Relaxed structures from a DFT study of these cases:
- a Si dangling bond (backed by three Si, a centre of the Pb family) with Al in place of the Si near the interface of SiO2 on Si(001) (model 3)
- a Si dangling bond (backed by three Si, a centre of the Pb family) near the interface of SiO2 on Si(001) (model 3)

They can include metastable forms and reference structures, such as a clean host or a free molecule. Learned potentials proposed many of the starting structures, and made any amorphous part.

A periodic cell (AlH5O69Si132, charge -1, net moment 1 μB), relaxed in r2SCAN:
207
Lattice="10.8886 0 0 0 10.8886 0 0.5359 0.1607 30.0152" pbc="T T T"
O 2.812 8.188 0.147
O 8.317 2.7 0.236
Si 4.399 4.099 0.634
Si 1.659 7.095 0.605
Si 3.933 9.31 0.624
Si 1.29 1.275 0.714
Si 9.141 9.092 0.741
Si 7.247 1.557 0.767
Si 9.433 3.767 0.829
Si 7.451 7.373 0.762
Si 2.817 5.403 1.845
Si 5.576 8.203 1.939
Si 2.834 0.03 1.97
Si 8.322 5.513 1.962
Si 0.09 8.201 1.966
Si 5.676 2.764 2.054
Si 8.297 10.839 2.09
Si 0.04 2.606 2.17
Si 4.226 1.383 3.329
Si 1.483 4.079 3.317
Si 4.217 6.757 3.259
Si 1.452 9.564 3.343
Si 6.981 4.16 3.396
Si 9.71 6.786 3.374
Si 6.837 9.562 3.405
Si 9.624 1.26 3.516
Si 2.846 8.148 4.632
Si 2.851 2.735 4.691
Si 0.157 5.427 4.733
Si 5.553 5.465 4.72
Si 8.274 8.163 4.689
Si 5.529 0.037 4.763
Si 8.287 2.734 4.757
Si 0.139 10.842 4.814
Si 1.496 1.373 6.089
Si 6.908 1.391 6.11
Si 4.202 4.093 6.076
Si 9.674 4.073 6.096
Si 1.512 6.811 6.064
Si 6.921 6.821 6.08
Si 4.166 9.514 6.056
Si 9.623 9.493 6.11
Si 8.288 5.439 7.426
Si 2.853 5.455 7.447
Si 11.009 8.141 7.436
Si 5.547 8.184 7.432
Si 2.831 10.88 7.435
Si 5.553 2.746 7.456
Si 11.019 2.713 7.463
Si 8.277 10.897 7.452
Si 4.188 1.367 8.781
Si 9.642 1.36 8.829
Si 1.494 4.079 8.805
Si 6.932 4.096 8.812
Si 4.207 6.822 8.821
Si 9.653 6.782 8.793
Si 1.463 9.523 8.797
Si 6.893 9.55 8.804
Si 8.265 8.152 10.112
Si 2.858 2.721 10.164
Si 8.274 2.73 10.191
Si 11.011 5.422 10.155
Si 5.581 5.459 10.173
Si 2.827 8.186 10.176
Si 5.529 10.928 10.158
Si 11.007 10.875 10.174
Si 1.506 1.35 11.52
Si 6.859 1.4 11.546
Si 4.227 4.088 11.525
Si 9.657 4.09 11.546
Si 1.481 6.773 11.515
Si 6.938 6.825 11.538
Si 9.6 9.498 11.476
Si 4.172 9.589 11.532
Si 10.928 8.092 12.813
Si 5.56 8.229 12.835
Si 8.193 10.836 12.803
Si 11.042 2.707 12.857
Si 2.898 5.453 12.881
Si 8.298 5.459 12.919
Si 5.536 2.776 12.98
Si 2.833 10.923 12.964
Si 9.577 1.311 14.06
Si 1.406 9.413 14.119
Si 1.549 4.058 14.217
Si 4.239 6.901 14.213
Si 6.941 4.166 14.34
Si 9.638 6.8 14.327
Si 6.857 9.553 14.273
Si 4.207 1.402 14.394
Si 10.862 10.74 15.372
Si 8.358 2.682 15.518
Si 2.79 8.195 15.53
Si 11.083 5.391 15.575
Si 5.738 5.774 15.65
Si 8.224 8.197 15.643
Si 3.033 2.972 15.747
Si 5.546 10.896 15.722
O 1.035 0.88 16.091
Si 10.085 3.654 16.759
Si 7.239 1.161 16.895
Si 4.188 4.639 16.859
Si 1.767 6.574 16.854
Si 9.372 9.765 16.894
Al 3.784 9.794 17.039
Si 0.794 2.013 17.222
O 2.31 2.61 17.237
Si 6.84 7.177 17.255
O 2.979 5.612 17.415
O 8.336 10.932 17.423
O 4.972 4.011 18.146
H 9.682 4.036 18.126
O 6.733 2.011 18.206
O 1.029 7.197 18.173
O 9.966 9.014 18.234
Si 5.291 8.582 18.447
O 11.167 1.233 18.547
Si 6.282 3.413 18.866
O 7.518 4.472 18.893
O 9.511 6.453 18.942
Si 10.584 7.677 18.926
Si 7.928 6.047 19.102
O 6.077 9.77 19.337
O 4.855 7.474 19.623
Si 10.898 1.228 20.131
O 5.831 3.124 20.381
O 11.025 8.105 20.43
O 9.311 1.167 20.517
O 0.65 2.586 20.7
O 7.672 6.322 20.709
O 0.678 10.759 20.735
O 4.675 0.772 20.773
Si 5.673 10.386 20.774
O 3.247 2.932 21.025
Si 4.72 2.325 21.227
Si 4.595 7.662 21.203
O 1.595 4.951 21.409
Si 10.918 9.413 21.368
O 3.058 7.256 21.528
O 7.026 10.916 21.474
Si 8.599 0.239 21.649
Si 1.777 3.328 21.574
O 4.921 9.204 21.611
O 9.339 9.687 21.641
O 5.531 6.694 22.1
Si 7.029 6.104 22.179
Si 2.337 6.056 22.328
O 7.008 4.542 22.643
O 5.215 2.516 22.766
O 0.777 9.141 22.769
O 8.813 0.935 23.091
O 1.518 2.823 23.087
O 3.472 5.213 23.123
O 7.801 6.939 23.342
O 1.347 6.673 23.445
Si 6.218 3.483 23.591
H 1.996 3.232 23.816
Si 0.693 8.057 23.956
O 10.064 7.749 24.343
O 7.223 2.539 24.438
Si 8.108 1.186 24.51
O 5.357 4.342 24.668
Si 3.936 5.096 24.653
Si 8.613 7.199 24.71
O 7.193 10.782 24.921
O 2.766 4.186 25.326
O 4.051 6.551 25.336
O 1.433 8.642 25.253
O 8.732 5.791 25.524
O 9.31 1.412 25.57
O 7.946 8.334 25.669
O 5.435 8.814 25.723
Si 6.885 9.534 25.917
H 2.879 10.608 25.916
O 0.761 2.676 26.164
Si 4.547 7.641 26.426
Si 2.175 9.436 26.444
Si 2.04 3.551 26.618
Si 10.164 2.222 26.665
O 9.368 3.598 27.009
Si 8.976 5.175 27
O 3.257 8.38 27.074
O 3.119 2.596 27.347
O 5.293 4.135 27.422
O 6.932 10.159 27.421
O 5.41 6.817 27.535
O 1.096 9.941 27.545
O 1.634 4.769 27.591
O 5.38 1.428 27.731
O 10.187 6.023 27.699
O 7.608 5.343 27.838
O 10.376 1.187 27.902
Si 4.573 2.799 28.016
Si 6.024 5.427 28.103
Si 6.155 0.211 28.486
Si 0.582 5.517 28.559
Si 11.037 10.749 28.578
O 9.921 9.73 29.177
O 1.379 6.718 29.288
H 7.697 7.301 29.343
O 5.095 10.177 29.294
O 7.214 0.911 29.478
O 4.422 3.09 29.603
O 10.913 4.436 29.613
H 2.337 2.377 29.73
O 5.761 5.341 29.707
O 0.98 0.304 29.888

A periodic cell (AlH5O69Si132), relaxed in r2SCAN:
207
Lattice="10.8886 0 0 0 10.8886 0 0.5359 0.1607 30.0152" pbc="T T T"
O 2.816 8.192 0.147
O 8.322 2.704 0.232
Si 4.402 4.101 0.633
Si 1.663 7.099 0.599
Si 3.936 9.314 0.618
Si 1.292 1.276 0.71
Si 9.142 9.092 0.736
Si 7.253 1.56 0.76
Si 9.438 3.77 0.823
Si 7.452 7.374 0.755
Si 2.819 5.407 1.84
Si 5.579 8.206 1.931
Si 2.838 0.034 1.964
Si 5.68 2.766 2.049
Si 8.325 5.516 1.954
Si 0.092 8.204 1.959
Si 8.301 10.841 2.083
Si 0.045 2.61 2.165
Si 4.22 6.761 3.25
Si 4.23 1.386 3.321
Si 1.486 4.084 3.31
Si 1.455 9.568 3.334
Si 6.984 4.165 3.387
Si 9.713 6.789 3.365
Si 6.84 9.565 3.396
Si 9.628 1.263 3.508
Si 2.848 8.151 4.62
Si 2.854 2.738 4.681
Si 8.29 2.737 4.745
Si 0.159 5.431 4.723
Si 5.555 5.469 4.709
Si 8.276 8.167 4.677
Si 5.532 0.04 4.753
Si 0.143 10.845 4.805
Si 4.168 9.518 6.043
Si 1.499 1.376 6.078
Si 6.911 1.395 6.097
Si 4.204 4.097 6.063
Si 9.676 4.076 6.084
Si 1.513 6.816 6.051
Si 6.923 6.825 6.067
Si 9.624 9.496 6.098
Si 0.132 2.716 7.448
Si 5.556 2.75 7.441
Si 8.29 5.443 7.411
Si 2.853 5.459 7.432
Si 11.011 8.144 7.422
Si 5.547 8.188 7.417
Si 2.835 10.883 7.423
Si 8.278 10.901 7.437
Si 4.193 1.372 8.767
Si 9.643 1.364 8.813
Si 1.494 4.083 8.788
Si 6.935 4.1 8.795
Si 4.208 6.826 8.804
Si 9.654 6.786 8.777
Si 1.465 9.526 8.78
Si 6.893 9.554 8.787
Si 2.858 2.724 10.144
Si 11.01 5.423 10.138
Si 8.262 8.154 10.093
Si 5.537 10.935 10.143
Si 8.278 2.737 10.175
Si 5.582 5.464 10.153
Si 2.826 8.187 10.157
Si 11.008 10.877 10.155
Si 1.502 1.357 11.497
Si 6.872 1.404 11.533
Si 4.232 4.089 11.502
Si 9.658 4.095 11.534
Si 1.481 6.771 11.495
Si 6.939 6.824 11.519
Si 9.602 9.496 11.453
Si 4.173 9.592 11.505
Si 11.045 2.714 12.842
Si 10.915 8.08 12.79
Si 5.557 8.234 12.807
Si 8.223 10.85 12.787
Si 2.892 5.441 12.858
Si 8.297 5.463 12.906
Si 2.833 10.929 12.929
Si 5.549 2.79 12.957
Si 9.597 1.324 14.066
Si 1.375 9.438 14.066
Si 1.543 4.061 14.21
Si 4.245 6.887 14.174
Si 6.88 9.548 14.225
Si 4.189 1.432 14.346
Si 6.942 4.175 14.333
Si 9.631 6.799 14.324
Si 2.686 8.115 15.443
Si 10.867 10.739 15.38
Si 8.367 2.696 15.513
Si 5.615 0.089 15.632
Si 11.062 5.372 15.576
Si 5.727 5.776 15.643
Si 8.221 8.205 15.636
Si 3.033 2.982 15.735
O 1.094 0.785 16.152
Si 10.106 3.618 16.765
Al 4.095 9.488 16.757
Si 7.269 1.186 16.904
Si 4.186 4.641 16.86
Si 1.732 6.537 16.867
Si 9.369 9.764 16.892
Si 0.824 1.972 17.23
O 2.337 2.579 17.226
Si 6.853 7.164 17.244
O 2.974 5.613 17.417
O 8.336 10.933 17.426
O 4.973 4.015 18.142
H 9.719 3.991 18.141
O 6.725 2.013 18.205
O 1.025 7.205 18.174
O 9.963 9.011 18.227
Si 5.344 8.555 18.534
O 11.19 1.228 18.569
Si 6.28 3.417 18.871
O 7.522 4.472 18.877
O 9.506 6.454 18.936
Si 10.578 7.681 18.935
Si 7.93 6.039 19.119
O 6.058 9.793 19.369
O 4.866 7.47 19.678
Si 10.908 1.234 20.155
O 5.834 3.131 20.383
O 11.02 8.113 20.43
O 9.319 1.174 20.526
O 0.66 2.596 20.709
O 7.657 6.319 20.711
O 0.684 10.759 20.749
O 4.671 0.787 20.789
Si 5.671 10.409 20.822
O 3.252 2.952 21.024
Si 4.72 2.345 21.244
Si 4.601 7.669 21.268
O 1.597 4.963 21.425
Si 10.918 9.415 21.385
O 7.033 10.936 21.489
Si 1.784 3.341 21.59
O 3.064 7.265 21.562
O 4.925 9.219 21.645
O 9.338 9.693 21.644
Si 8.61 0.251 21.669
O 5.552 6.711 22.147
Si 7.048 6.106 22.204
Si 2.339 6.058 22.358
O 7.019 4.543 22.651
O 5.221 2.529 22.775
O 0.779 9.133 22.775
O 8.829 0.944 23.104
O 1.532 2.822 23.096
O 3.483 5.214 23.134
O 7.851 6.941 23.336
O 1.351 6.675 23.471
Si 6.229 3.489 23.609
H 2 3.225 23.835
Si 0.707 8.067 23.982
O 7.23 2.538 24.447
O 10.083 7.766 24.387
Si 8.115 1.185 24.527
O 5.37 4.353 24.678
Si 3.942 5.097 24.669
Si 8.631 7.202 24.728
O 7.199 10.777 24.915
O 2.773 4.176 25.326
O 4.048 6.552 25.348
O 1.469 8.67 25.252
O 8.738 5.788 25.528
O 9.312 1.407 25.587
O 7.941 8.33 25.673
O 5.434 8.815 25.719
Si 6.884 9.533 25.918
H 2.907 10.628 25.951
O 0.764 2.674 26.165
Si 4.551 7.645 26.435
Si 2.196 9.452 26.462
Si 2.043 3.548 26.623
Si 10.17 2.222 26.676
O 9.374 3.598 27.015
Si 8.98 5.174 27.007
O 3.268 8.385 27.09
O 3.119 2.594 27.353
O 5.289 4.141 27.424
O 6.933 10.163 27.418
O 5.42 6.822 27.538
O 1.638 4.774 27.585
O 1.103 9.946 27.552
O 5.386 1.435 27.729
O 10.189 6.026 27.702
O 7.611 5.34 27.841
O 10.386 1.193 27.915
Si 4.575 2.802 28.018
Si 6.027 5.429 28.105
Si 6.158 0.216 28.483
Si 0.587 5.521 28.556
Si 11.041 10.75 28.585
O 9.921 9.729 29.174
O 1.385 6.722 29.283
H 7.699 7.302 29.336
O 5.097 10.183 29.291
O 7.219 0.913 29.475
O 4.424 3.09 29.606
O 10.923 4.439 29.613
H 2.335 2.372 29.718
O 5.765 5.344 29.71
O 0.978 0.297 29.902

A periodic cell (AlH5O69Si132, charge +2), relaxed in r2SCAN:
207
Lattice="10.8886 0 0 0 10.8886 0 0.5359 0.1607 30.0152" pbc="T T T"
O 8.347 2.703 0.244
O 2.83 8.199 0.157
Si 4.417 4.103 0.599
Si 1.675 7.103 0.572
Si 3.956 9.32 0.597
Si 1.302 1.267 0.676
Si 7.271 1.559 0.733
Si 7.462 7.365 0.729
Si 9.148 9.09 0.702
Si 9.466 3.774 0.806
Si 2.84 5.41 1.84
Si 5.6 8.202 1.926
Si 2.852 0.038 1.957
Si 5.691 2.766 2.041
Si 8.336 5.517 1.953
Si 0.1 8.21 1.954
Si 8.321 10.836 2.081
Si 0.082 2.612 2.156
Si 4.234 6.766 3.234
Si 4.247 1.385 3.306
Si 1.507 4.09 3.3
Si 1.471 9.57 3.312
Si 6.994 4.163 3.369
Si 9.728 6.791 3.354
Si 6.859 9.563 3.385
Si 9.649 1.272 3.481
Si 2.865 8.154 4.628
Si 2.874 2.738 4.685
Si 8.306 2.738 4.749
Si 0.178 5.433 4.724
Si 5.573 5.474 4.713
Si 8.296 8.166 4.687
Si 5.55 0.041 4.753
Si 0.159 10.843 4.804
Si 1.529 6.817 6.046
Si 4.186 9.522 6.037
Si 1.513 1.377 6.068
Si 6.928 1.394 6.09
Si 4.223 4.101 6.055
Si 9.692 4.081 6.076
Si 6.938 6.828 6.066
Si 9.642 9.501 6.094
Si 8.309 5.443 7.424
Si 2.872 5.46 7.444
Si 0.145 8.145 7.437
Si 5.563 8.191 7.431
Si 2.853 10.883 7.433
Si 0.148 2.717 7.458
Si 5.577 2.752 7.453
Si 8.295 10.902 7.451
Si 4.205 1.379 8.766
Si 9.655 1.371 8.816
Si 1.508 4.087 8.789
Si 6.948 4.107 8.8
Si 4.22 6.831 8.807
Si 9.666 6.794 8.781
Si 1.481 9.533 8.785
Si 6.907 9.559 8.792
Si 8.278 8.158 10.113
Si 2.875 2.728 10.162
Si 8.293 2.741 10.197
Si 11.027 5.427 10.156
Si 5.598 5.468 10.173
Si 2.842 8.19 10.179
Si 5.551 10.939 10.162
Si 11.024 10.882 10.171
Si 1.511 1.368 11.505
Si 6.874 1.418 11.543
Si 4.24 4.098 11.512
Si 9.667 4.106 11.546
Si 1.491 6.78 11.507
Si 6.949 6.835 11.533
Si 9.613 9.509 11.464
Si 4.182 9.602 11.518
Si 10.927 8.089 12.812
Si 5.568 8.241 12.834
Si 8.23 10.858 12.804
Si 11.059 2.719 12.869
Si 2.902 5.447 12.88
Si 8.31 5.471 12.932
Si 2.842 10.939 12.95
Si 5.558 2.8 12.984
Si 9.59 1.343 14.078
Si 1.381 9.457 14.082
Si 1.549 4.075 14.229
Si 4.244 6.9 14.193
Si 6.886 9.565 14.247
Si 9.641 6.813 14.342
Si 4.189 1.446 14.363
Si 6.948 4.19 14.353
Si 10.87 10.759 15.398
Si 8.378 2.712 15.541
Si 2.692 8.131 15.464
Si 5.622 0.107 15.65
Si 11.07 5.384 15.601
Si 5.736 5.795 15.665
Si 8.234 8.221 15.657
Si 3.042 2.998 15.764
O 1.094 0.836 16.125
Si 10.113 3.637 16.796
Al 4.108 9.499 16.782
Si 7.273 1.203 16.929
Si 4.194 4.659 16.891
Si 1.737 6.556 16.894
Si 9.38 9.782 16.926
O 2.343 2.592 17.245
Si 0.829 1.985 17.251
Si 6.872 7.172 17.261
O 2.982 5.634 17.43
O 8.336 10.945 17.437
O 6.724 2.029 18.219
O 4.985 4.034 18.161
H 9.721 4.015 18.168
O 1.032 7.23 18.189
O 9.971 9.026 18.249
O 11.19 1.203 18.559
Si 5.363 8.565 18.559
Si 6.289 3.433 18.899
O 7.534 4.484 18.877
O 9.517 6.468 18.942
Si 10.587 7.698 18.965
Si 7.949 6.044 19.142
O 6.063 9.815 19.371
O 4.881 7.478 19.686
Si 10.922 1.237 20.157
O 5.847 3.148 20.405
O 9.334 1.181 20.526
O 11.03 8.126 20.454
O 0.682 2.612 20.665
O 7.665 6.329 20.721
O 4.686 0.803 20.798
Si 5.684 10.424 20.837
O 0.705 10.77 20.757
O 3.265 2.966 21.028
Si 4.728 2.357 21.263
Si 4.61 7.679 21.282
O 1.606 4.978 21.408
Si 10.938 9.433 21.409
O 7.052 10.944 21.492
Si 1.788 3.355 21.573
O 3.072 7.278 21.559
O 4.939 9.228 21.648
Si 8.626 0.267 21.678
O 9.36 9.713 21.668
Si 7.056 6.112 22.217
O 5.561 6.718 22.156
Si 2.346 6.066 22.35
O 7.032 4.549 22.66
O 5.229 2.539 22.793
O 0.805 9.148 22.794
O 8.837 0.977 23.107
O 1.511 2.832 23.072
O 3.491 5.221 23.123
O 7.864 6.952 23.339
O 1.362 6.678 23.469
Si 6.24 3.501 23.622
H 1.989 3.22 23.813
Si 0.725 8.068 23.988
O 10.099 7.772 24.392
Si 8.12 1.198 24.529
O 7.234 2.551 24.47
O 5.381 4.375 24.684
Si 3.948 5.107 24.657
Si 8.648 7.208 24.726
O 7.209 10.782 24.908
O 2.785 4.177 25.315
O 4.042 6.56 25.35
O 1.483 8.657 25.27
O 8.751 5.79 25.526
O 9.312 1.405 25.602
O 7.957 8.331 25.678
O 5.447 8.818 25.706
Si 6.899 9.534 25.899
H 2.914 10.638 25.94
O 0.774 2.672 26.154
Si 4.563 7.653 26.422
Si 2.218 9.457 26.457
Si 2.053 3.547 26.601
Si 10.181 2.227 26.67
O 9.397 3.605 27.03
Si 8.992 5.177 26.999
O 3.295 8.404 27.101
O 3.125 2.595 27.347
O 5.3 4.144 27.423
O 6.946 10.159 27.409
O 5.434 6.83 27.531
O 1.649 4.77 27.576
O 1.134 9.951 27.567
O 5.4 1.441 27.726
O 10.193 6.036 27.71
O 7.626 5.34 27.847
O 10.407 1.207 27.925
Si 4.582 2.805 27.998
Si 6.041 5.437 28.084
Si 6.176 0.219 28.456
Si 0.602 5.526 28.532
Si 11.053 10.754 28.569
O 9.925 9.728 29.155
O 1.405 6.727 29.269
H 7.703 7.288 29.315
O 5.118 10.195 29.29
O 7.239 0.911 29.464
O 4.426 3.09 29.598
O 10.953 4.458 29.62
H 2.34 2.345 29.669
O 5.777 5.353 29.7
O 0.958 0.28 29.926

A periodic cell (AlH5O69Si132, charge -2), relaxed in r2SCAN:
207
Lattice="10.8886 0 0 0 10.8886 0 0.5359 0.1607 30.0152" pbc="T T T"
O 8.318 2.699 0.245
O 2.81 8.19 0.151
Si 1.661 7.102 0.639
Si 4.402 4.1 0.672
Si 3.927 9.308 0.654
Si 1.299 1.285 0.75
Si 7.25 1.563 0.803
Si 7.457 7.378 0.8
Si 9.14 9.093 0.779
Si 9.431 3.76 0.862
Si 2.816 5.405 1.865
Si 2.837 0.028 1.992
Si 8.331 5.513 1.983
Si 0.088 8.206 1.989
Si 5.572 8.208 1.958
Si 5.681 2.768 2.082
Si 8.296 10.838 2.114
Si 10.922 2.597 2.196
Si 4.228 1.384 3.348
Si 1.484 4.072 3.332
Si 4.215 6.761 3.276
Si 6.986 4.169 3.418
Si 9.715 6.787 3.396
Si 1.455 9.563 3.365
Si 6.836 9.562 3.426
Si 9.617 1.257 3.545
Si 2.847 8.146 4.632
Si 2.853 2.735 4.692
Si 0.16 5.422 4.736
Si 5.551 5.471 4.724
Si 8.276 8.163 4.682
Si 5.526 0.039 4.77
Si 8.284 2.738 4.759
Si 0.139 10.838 4.824
Si 1.497 1.376 6.092
Si 6.907 1.397 6.111
Si 4.199 4.096 6.075
Si 9.671 4.071 6.097
Si 1.512 6.811 6.063
Si 6.924 6.829 6.081
Si 4.161 9.514 6.056
Si 9.616 9.488 6.111
Si 11.014 2.714 7.449
Si 5.548 2.751 7.442
Si 8.29 5.44 7.408
Si 2.852 5.455 7.433
Si 11.005 8.137 7.419
Si 5.543 8.188 7.419
Si 2.833 10.878 7.42
Si 8.276 10.899 7.432
Si 4.189 1.365 8.764
Si 9.638 1.359 8.812
Si 1.494 4.075 8.789
Si 6.936 4.097 8.794
Si 4.205 6.82 8.804
Si 9.652 6.778 8.779
Si 1.468 9.516 8.776
Si 6.894 9.553 8.787
Si 2.857 2.717 10.134
Si 11.009 5.417 10.129
Si 5.581 5.459 10.142
Si 8.261 8.149 10.079
Si 2.824 8.183 10.149
Si 5.53 10.929 10.133
Si 11.005 10.868 10.142
Si 8.276 2.73 10.164
Si 9.593 9.498 11.439
Si 1.497 1.352 11.488
Si 6.864 1.401 11.522
Si 4.222 4.089 11.489
Si 9.649 4.095 11.52
Si 1.475 6.771 11.49
Si 6.931 6.829 11.509
Si 4.161 9.596 11.5
Si 11.037 2.712 12.821
Si 2.891 5.441 12.842
Si 10.91 8.088 12.777
Si 5.55 8.237 12.802
Si 8.215 10.844 12.764
Si 5.53 2.783 12.944
Si 8.289 5.462 12.885
Si 2.826 10.925 12.925
Si 9.59 1.315 14.04
Si 1.382 9.426 14.07
Si 1.548 4.052 14.187
Si 4.238 6.885 14.171
Si 6.878 9.549 14.224
Si 4.189 1.416 14.349
Si 6.935 4.17 14.311
Si 9.629 6.793 14.303
Si 10.853 10.732 15.355
Si 8.359 2.685 15.486
Si 11.073 5.377 15.545
Si 2.725 8.146 15.458
Si 5.724 5.767 15.628
Si 8.213 8.192 15.622
Si 5.589 10.943 15.645
Si 3.026 2.972 15.718
O 1.045 0.807 16.143
Si 10.086 3.638 16.733
Si 4.177 4.636 16.837
Si 1.743 6.549 16.837
Al 3.944 9.642 16.844
Si 7.255 1.176 16.876
Si 9.356 9.759 16.867
Si 0.796 1.997 17.213
O 2.312 2.592 17.216
Si 6.829 7.172 17.237
O 2.972 5.612 17.407
O 8.329 10.931 17.418
O 4.962 4.013 18.132
H 9.691 4.017 18.106
O 6.731 2.015 18.191
O 1.018 7.191 18.157
O 9.958 9.014 18.213
Si 5.306 8.568 18.477
O 11.176 1.266 18.572
Si 6.273 3.416 18.849
O 7.509 4.475 18.889
O 9.498 6.457 18.938
Si 10.573 7.68 18.906
Si 7.915 6.05 19.1
O 6.057 9.778 19.352
O 4.84 7.481 19.649
Si 10.894 1.242 20.15
O 5.822 3.124 20.366
O 11.02 8.112 20.409
O 9.306 1.178 20.533
O 0.642 2.591 20.746
O 7.661 6.323 20.71
O 0.668 10.763 20.738
O 4.663 0.779 20.781
Si 5.663 10.396 20.792
O 3.242 2.942 21.032
Si 4.716 2.336 21.227
Si 4.591 7.669 21.235
O 1.593 4.956 21.442
Si 10.907 9.411 21.359
O 7.019 10.929 21.479
Si 1.779 3.334 21.605
O 3.058 7.261 21.56
O 4.915 9.215 21.632
O 9.326 9.684 21.625
Si 8.595 0.24 21.659
O 5.539 6.709 22.123
Si 7.037 6.11 22.19
Si 2.336 6.06 22.363
O 7.006 4.546 22.647
O 5.217 2.524 22.761
O 0.763 9.133 22.758
O 8.815 0.915 23.107
O 1.542 2.824 23.119
O 3.473 5.219 23.15
O 7.824 6.937 23.346
O 1.341 6.681 23.47
Si 6.22 3.485 23.598
H 2.006 3.238 23.854
Si 0.691 8.074 23.97
O 7.227 2.535 24.43
O 10.064 7.772 24.369
Si 8.111 1.181 24.529
O 5.36 4.337 24.676
Si 3.939 5.095 24.683
Si 8.617 7.205 24.731
O 7.191 10.783 24.94
O 1.45 8.682 25.24
O 2.767 4.185 25.348
O 4.061 6.553 25.354
O 8.743 5.798 25.539
O 9.315 1.421 25.576
O 7.934 8.338 25.677
O 5.428 8.82 25.751
Si 6.879 9.54 25.948
H 2.896 10.619 25.96
O 0.763 2.678 26.182
Si 4.545 7.642 26.456
Si 2.174 9.448 26.467
Si 10.165 2.225 26.686
Si 2.041 3.552 26.651
O 9.365 3.602 27.011
Si 8.98 5.181 27.022
O 3.242 8.371 27.084
O 3.123 2.597 27.366
O 5.291 4.139 27.436
O 6.932 10.169 27.443
O 1.075 9.942 27.544
O 1.63 4.774 27.61
O 5.407 6.817 27.557
O 5.381 1.429 27.748
O 10.193 6.023 27.714
O 7.604 5.349 27.839
O 10.369 1.185 27.911
Si 4.578 2.801 28.044
Si 6.023 5.426 28.133
Si 6.153 0.216 28.523
Si 0.581 5.518 28.596
Si 11.039 10.754 28.605
O 9.929 9.741 29.209
O 1.383 6.717 29.313
O 5.09 10.175 29.312
H 7.699 7.295 29.382
O 7.21 0.922 29.504
O 4.429 3.096 29.623
O 10.903 4.429 29.629
O 5.768 5.336 29.729
H 2.348 2.409 29.786
O 1.016 0.325 29.876
